Calculated properties

[transition-state theory on HSE06-D3(BJ)//r²SCAN+rVV10] amorphous Si3N4 with 4.3 NH2 and 4.3 NH per nm², reaction [C2H2O2]H* + RuO4 → [C2H2O2]ORuO2(OH)* at a full inhibitor layer of acetic acid (bound by AcOH + NH2* → C2H3O2* + NH3; 4.3 per nm²), 1.16 nm² cell, gas at 10 Pa (remark: not checked against measurements; from a constrained structure, not a true saddle; its edge-sharing tetrahedra may be unusually reactive; one patch of a glass that a learned potential made; the slab has a lower form; with estimated vibrations): log₁₀ of the net reaction rate per surface site (s⁻¹) at 150 °C, side reactions ignored = -3.5, log₁₀ of the net reaction rate per surface site (s⁻¹) at 250 °C, side reactions ignored = -2.9, log₁₀ of the net reaction rate per surface site (s⁻¹) at 350 °C, side reactions ignored = -2.4
[transition-state theory on optB88-vdW//r²SCAN+rVV10] clean TiN(100), reaction InMe3 → C3H8In* + H* (by C-H scission, on the surface's metal atoms; InMe3 = trimethylindium), in-plane cell area 1.16 nm², pressure of the gas 10 Pa (remark: r2SCAN+rVV10 missed its lab check on sticking probabilities; assumes that the H is carried off; with estimated vibrations): log₁₀ of the net reaction rate per surface site (s⁻¹) at 150 °C, side reactions ignored = -7.6, log₁₀ of the net reaction rate per surface site (s⁻¹) at 250 °C, side reactions ignored = -6.2, log₁₀ of the net reaction rate per surface site (s⁻¹) at 350 °C, side reactions ignored = -5.4, log₁₀ of the net reaction rate per surface site (s⁻¹) at 450 °C, side reactions ignored = -4.9
[transition-state theory on optB88-vdW//r²SCAN+rVV10] clean (110) facet of W, reaction [C2H3O2]* + Hf(NEtMe)4 → NEtMe* + [C2H3O2]Hf(NEtMe)3* (Hf(NEtMe)4 = tetrakis(ethylmethylamido)hafnium) at a full inhibitor layer of acetic acid (bound by AcOH → C2H3O2* + ½ H2; 7.4 per nm²), in-plane cell area 1.48 nm², pressure of the gas 10 Pa (remark: not checked against measurements; a surface atom is drawn up, over an unknown barrier; from a constrained structure, not a true saddle; the final products' energy is unknown; with estimated vibrations): log₁₀ of the net reaction rate per surface site (s⁻¹) at 150 °C, side reactions ignored = -91.5, log₁₀ of the net reaction rate per surface site (s⁻¹) at 250 °C, side reactions ignored = -75.4, log₁₀ of the net reaction rate per surface site (s⁻¹) at 350 °C, side reactions ignored = -64.5
[transition-state theory on ωB97M-V//r²SCAN+rVV10] non-crystalline TiO2 with 4.1 surface OH groups per square nanometer, reaction O-H* + Ru(tmm)(CO)3 → O-Ru(CO)3(tmm·H)* (Ru(tmm)(CO)3 = tricarbonyl(trimethylenemethane)ruthenium) at a full inhibitor layer of acetylacetone (enol) (bound by Hacac + OH* → C5H7O2* + H2O; 2.0 per nm²), in-plane cell area 1.46 nm², pressure of the gas 10 Pa (remark: not checked against measurements; from a constrained structure, not a true saddle; one patch of a glass that a learned potential made; the product can fall back, so it assumes a further step that takes 1 s; with estimated vibrations): log₁₀ of the net reaction rate per surface site (s⁻¹) at 150 °C, side reactions ignored = -10.6, log₁₀ of the net reaction rate per surface site (s⁻¹) at 250 °C, side reactions ignored = -11.0, log₁₀ of the net reaction rate per surface site (s⁻¹) at 350 °C, side reactions ignored = -11.5
[transition-state theory on r²SCAN+rVV10] bare Ru(0001), reaction RuCp2 → C10H9Ru* + H* (by C-H scission; RuCp2 = bis(cyclopentadienyl)ruthenium) at a full inhibitor layer of 3-hexyne (bound by hexyne → C6H9* + ½ H2; 3.2 per nm²), less one molecule per cell,, 1.57 nm² cell, gas at 10 Pa (remark: not checked against measurements; an unconfirmed saddle; assumes that the H is carried off; with estimated vibrations): log₁₀ of the net reaction rate per surface site (s⁻¹) at 150 °C, side reactions ignored = -5.6, log₁₀ of the net reaction rate per surface site (s⁻¹) at 250 °C, side reactions ignored = -4.6, log₁₀ of the net reaction rate per surface site (s⁻¹) at 350 °C, side reactions ignored = -3.9
[transition-state theory on optB88-vdW//r²SCAN+rVV10] clean (111) facet of Cu, reaction C5H4N* + H2O → pyridine + OH* at a full inhibitor layer of pyridine (bound by pyridine → C5H4N* + ½ H2; 4.7 per nm²), in-plane cell area 1.48 nm², pressure of the gas 10 Pa (remark: r2SCAN+rVV10 missed its lab check on layers' densities and losses; a higher saddle may lie on the way): log₁₀ of the net reaction rate per surface site (s⁻¹) at 150 °C, side reactions ignored = -6.8, log₁₀ of the net reaction rate per surface site (s⁻¹) at 250 °C, side reactions ignored = -5.3, log₁₀ of the net reaction rate per surface site (s⁻¹) at 350 °C, side reactions ignored = -4.3, log₁₀ of the net reaction rate per surface site (s⁻¹) at 450 °C, side reactions ignored = -3.6
[transition-state theory on optB88-vdW//r²SCAN+rVV10] amorphous Al2O3 with 7.2 OH per nm², reaction HfCpCl3 → Hf(C5H5)Cl2* + Cl* (with one of the surface's OH pulled off it and onto the Hf in the product's settled form; HfCpCl3 = trichloro(cyclopentadienyl)hafnium), 1.11 nm² cell, gas at 10 Pa (remark: r2SCAN+rVV10 missed its lab check on sticking probabilities; includes a surface proton's move; one patch of a glass that a learned potential made; other bonds change too; the product can fall back, so it assumes a further step that takes 1 s; the saddle may be that of another motion; the slab has a lower form): log₁₀ of the net reaction rate per surface site (s⁻¹) at 150 °C, side reactions ignored = -5.1, log₁₀ of the net reaction rate per surface site (s⁻¹) at 250 °C, side reactions ignored = -4.1, log₁₀ of the net reaction rate per surface site (s⁻¹) at 350 °C, side reactions ignored = -4.6, log₁₀ of the net reaction rate per surface site (s⁻¹) at 450 °C, side reactions ignored = -6.0
[transition-state theory on HSE06-D3(BJ)//r²SCAN+rVV10] non-crystalline HfO2 with 6.7 surface OH groups per square nanometer, reaction C6H9* + H* → BuCCH at a full inhibitor layer of 1-hexyne (bound by BuCCH + OH* → C6H9* + H2O; 5.0 per nm²), supercell area of 1.19 nm² (remark: r2SCAN+rVV10 missed its lab check on layers' densities and losses; one patch of a glass that a learned potential made; the loss may only thin the layer; the reference surface relaxed to a lower form): log₁₀ of the net reaction rate per surface site (s⁻¹) at 150 °C, side reactions ignored = 5.3, log₁₀ of the net reaction rate per surface site (s⁻¹) at 250 °C, side reactions ignored = 6.9, log₁₀ of the net reaction rate per surface site (s⁻¹) at 350 °C, side reactions ignored = 8.0, log₁₀ of the net reaction rate per surface site (s⁻¹) at 450 °C, side reactions ignored = 8.8
[transition-state theory on r²SCAN+rVV10] native cobalt oxide, modelled as wurtzite CoO(0001) with 5.7 bridging OH/nm², reaction MoF6 → MoF5* + F*, in-plane cell area 1.40 nm², pressure of the gas 10 Pa (remark: this method missed its lab check on sticking probabilities; a higher saddle may lie on the way; a lower path may exist; a structure isn't fully relaxed; includes a rearrangement of the surface; other bonds change too; the saddle may be that of another motion): log₁₀ of the net reaction rate per surface site (s⁻¹) at 150 °C, side reactions ignored = 4.2, log₁₀ of the net reaction rate per surface site (s⁻¹) at 250 °C, side reactions ignored = 4.2, log₁₀ of the net reaction rate per surface site (s⁻¹) at 350 °C, side reactions ignored = 4.0, log₁₀ of the net reaction rate per surface site (s⁻¹) at 450 °C, side reactions ignored = 3.9
[transition-state theory on HSE06-D3(BJ)//r²SCAN+rVV10] Cu2O(100) slab with 5.6 bridge-bonded OH per nm² (native Cu oxide model), reaction TiCl4 → TiCl3* + Cl* (with one of the surface's OH pulled off it and onto the Ti, so that the unit has no bond to the surface), in-plane cell area 1.43 nm², pressure of the gas 10 Pa (remark: r2SCAN+rVV10 missed its lab check on sticking probabilities; a product has no bond to the surface, and might desorb; includes a rearrangement of the surface; the product can fall back, so it assumes a further step that takes 1 s): log₁₀ of the net reaction rate per surface site (s⁻¹) at 150 °C, side reactions ignored = 4.3, log₁₀ of the net reaction rate per surface site (s⁻¹) at 250 °C, side reactions ignored = 4.2, log₁₀ of the net reaction rate per surface site (s⁻¹) at 350 °C, side reactions ignored = 3.4, log₁₀ of the net reaction rate per surface site (s⁻¹) at 450 °C, side reactions ignored = 1.4
[transition-state theory on r²SCAN+rVV10] clean (111) facet of Pt, reaction MoO2Cl2 → MoO2Cl* + Cl*, in-plane cell area 1.07 nm², pressure of the gas 10 Pa (remark: this method missed its lab check on sticking probabilities; a higher saddle may lie on the way; a lower path may exist; its electronic state is in doubt; the adsorbed molecule has a nearly broken bond; the product can fall back, so it assumes a further step that takes 1 s): log₁₀ of the net reaction rate per surface site (s⁻¹) at 150 °C, side reactions ignored = 2.8, log₁₀ of the net reaction rate per surface site (s⁻¹) at 250 °C, side reactions ignored = 2.3, log₁₀ of the net reaction rate per surface site (s⁻¹) at 350 °C, side reactions ignored = 1.5, log₁₀ of the net reaction rate per surface site (s⁻¹) at 450 °C, side reactions ignored = -0.4
[transition-state theory on HSE06-D3(BJ)//r²SCAN+rVV10] non-crystalline SiO2 with 4.1 surface OH groups per square nanometer, reaction [C2H5O]* + MoO2Cl2 → Cl* + [C2H5O]MoO2Cl at a full inhibitor layer of ethanol (bound by EtOH + OH* → C2H5O* + H2O; 3.4 per nm²), less one molecule per cell,, in-plane cell area 1.45 nm², pressure of the gas 10 Pa (remark: not checked against measurements; one patch of a glass that a learned potential made; the slab has a lower form; with estimated vibrations): log₁₀ of the net reaction rate per surface site (s⁻¹) at 250 °C, side reactions ignored = -6.1, log₁₀ of the net reaction rate per surface site (s⁻¹) at 400 °C, side reactions ignored = -4.8, log₁₀ of the net reaction rate per surface site (s⁻¹) at 550 °C, side reactions ignored = -4.0
[transition-state theory on optB88-vdW//r²SCAN+rVV10] H-terminated Si(110) (one H per top-layer Si atom), reaction Si-H* + SnCl4 → Si-SnCl3* + HCl, in-plane cell area 1.25 nm², pressure of the gas 10 Pa (remark: r2SCAN+rVV10 missed its lab check on sticking probabilities; with estimated vibrations): log₁₀ of the net reaction rate per surface site (s⁻¹) at 150 °C, side reactions ignored = -15.7, log₁₀ of the net reaction rate per surface site (s⁻¹) at 250 °C, side reactions ignored = -12.7, log₁₀ of the net reaction rate per surface site (s⁻¹) at 350 °C, side reactions ignored = -10.6, log₁₀ of the net reaction rate per surface site (s⁻¹) at 450 °C, side reactions ignored = -9.1
[transition-state theory on r²SCAN+rVV10] amorphous RuO2 film on Ru(0001) bearing 3.8 OH/nm² (model of the native oxide on Ru), reaction OH* + aniline → NHPh* + H2O, in-plane cell area 1.57 nm², pressure of the gas 10 Pa (remark: this method missed its lab check on sticking probabilities; a lower path may exist; no saddle was found; one patch of a glass that a learned potential made): log₁₀ of the net reaction rate per surface site (s⁻¹) at 150 °C, side reactions ignored = -3.2, log₁₀ of the net reaction rate per surface site (s⁻¹) at 250 °C, side reactions ignored = 0.7, log₁₀ of the net reaction rate per surface site (s⁻¹) at 350 °C, side reactions ignored = 3.1, log₁₀ of the net reaction rate per surface site (s⁻¹) at 450 °C, side reactions ignored = 3.4
[transition-state theory on optB88-vdW//r²SCAN+rVV10] clean (110) facet of Mo, reaction nPrCOOH → C4H7O* + O* + H* (in which further bonds part too; nPrCOOH = butanoic acid), in-plane cell area 1.12 nm², pressure of the gas 10 Pa (remark: r2SCAN+rVV10 missed its lab check on sticking probabilities; other bonds change too): log₁₀ of the net reaction rate per surface site (s⁻¹) at 150 °C, side reactions ignored = 4.4, log₁₀ of the net reaction rate per surface site (s⁻¹) at 250 °C, side reactions ignored = 4.4, log₁₀ of the net reaction rate per surface site (s⁻¹) at 350 °C, side reactions ignored = 4.4, log₁₀ of the net reaction rate per surface site (s⁻¹) at 450 °C, side reactions ignored = 4.3
[transition-state theory on r²SCAN+rVV10] non-crystalline Ta2O5 with 4.7 surface OH groups per square nanometer, reaction pyridine → C5H5N(H)* (in which the surface's O-H bond parts, with what it took from the surface in brackets), in-plane cell area 1.27 nm², pressure of the gas 10 Pa (remark: this method missed its lab check on sticking probabilities; from a constrained structure, not a true saddle; one patch of a glass that a learned potential made; the product can fall back, so it assumes a further step that takes 1 s; the product isn't quite the equation's; the slab has a lower form; with estimated vibrations): log₁₀ of the net reaction rate per surface site (s⁻¹) at 150 °C, side reactions ignored = -3.3, log₁₀ of the net reaction rate per surface site (s⁻¹) at 250 °C, side reactions ignored = -3.1, log₁₀ of the net reaction rate per surface site (s⁻¹) at 350 °C, side reactions ignored = -4.5, log₁₀ of the net reaction rate per surface site (s⁻¹) at 450 °C, side reactions ignored = -5.7
[transition-state theory on rev-vdW-DF2//r²SCAN+rVV10] amorphous InGaZnO4 with 6.9 OH per nm², reaction O-H* + HfCl4 → O-HfCl3* + HCl at a full inhibitor layer of (dimethylamino)trimethylsilane (bound by SiMe3(NMe2) + H* → SiC3H9* + C2H7N; 3.4 per nm²), less one molecule per cell,, 1.16 nm² cell, gas at 10 Pa (remark: not checked against measurements; from a constrained structure, not a true saddle; one patch of a glass that a learned potential made; the rate leaves out the wait in a deeper state, so may be far too fast; the slab has a lower form; the top may be a constrained point on the way into the layer; with estimated vibrations): log₁₀ of the net reaction rate per surface site (s⁻¹) at 150 °C, side reactions ignored = -1.6, log₁₀ of the net reaction rate per surface site (s⁻¹) at 250 °C, side reactions ignored = -1.4, log₁₀ of the net reaction rate per surface site (s⁻¹) at 350 °C, side reactions ignored = -1.2
[transition-state theory on optB88-vdW//r²SCAN+rVV10] Si0.5Ge0.5(100)-(2×1), with one H on each dimer atom, reaction Si-H* + Ge2H6 → Si-GeH2(GeH3)* + H2, 1.22 nm² cell, gas at 10 Pa (remark: r2SCAN+rVV10 missed its lab check on sticking probabilities; one random arrangement of the alloy; with estimated vibrations): log₁₀ of the net reaction rate per surface site (s⁻¹) at 150 °C, side reactions ignored = -17.8, log₁₀ of the net reaction rate per surface site (s⁻¹) at 250 °C, side reactions ignored = -14.2, log₁₀ of the net reaction rate per surface site (s⁻¹) at 350 °C, side reactions ignored = -11.8, log₁₀ of the net reaction rate per surface site (s⁻¹) at 450 °C, side reactions ignored = -10.0
[transition-state theory on rev-vdW-DF2//r²SCAN+rVV10] a-MoO3 with 4.1 OH/nm² (Mo native oxide model), reaction RuO4 → RuO4 (which only trades O with the surface, and is left with no bond to it), in-plane cell area 1.46 nm², pressure of the gas 10 Pa (remark: this method missed its lab check on sticking probabilities; a product has no bond to the surface, and might desorb; an upper limit; from a constrained structure, not a true saddle; one patch of a glass that a learned potential made; the product can fall back, so it assumes a further step that takes 1 s; with estimated vibrations): log₁₀ of the net reaction rate per surface site (s⁻¹) at 150 °C, side reactions ignored = -8.5, log₁₀ of the net reaction rate per surface site (s⁻¹) at 250 °C, side reactions ignored = -9.1, log₁₀ of the net reaction rate per surface site (s⁻¹) at 350 °C, side reactions ignored = -9.5, log₁₀ of the net reaction rate per surface site (s⁻¹) at 450 °C, side reactions ignored = -9.7
[transition-state theory on rev-vdW-DF2//r²SCAN+rVV10] bare C54-phase TiSi2(001), reaction Ru(tmm)(CO)3 → Ru(CO)3* + tmm* (Ru(tmm)(CO)3 = tricarbonyl(trimethylenemethane)ruthenium) at a full inhibitor layer of pyridine (bound by pyridine → C5H4N* + H*; 3.8 per nm²), less one molecule per cell,, in-plane cell area 1.57 nm², pressure of the gas 10 Pa (remark: not checked against measurements; an upper limit; from a constrained structure, not a true saddle; the final products' energy is unknown; the inhibitors move aside, over an unknown barrier; the slab has a lower form; the true top may be higher; with estimated vibrations): log₁₀ of the net reaction rate per surface site (s⁻¹) at 150 °C, side reactions ignored = -15.9, log₁₀ of the net reaction rate per surface site (s⁻¹) at 250 °C, side reactions ignored = -13.3, log₁₀ of the net reaction rate per surface site (s⁻¹) at 350 °C, side reactions ignored = -11.5